Calculated properties

Within hybrid DFT (HSE06), cubic Y3Sb5O12 in I-43m is found to have a calculated band-gap energy of 4.2 eV.

Within r2SCAN+rVV10, orthorhombic Bi2O2(CN2) in Cmce is found to have an enthalpy of formation of -0.6 eV per atom.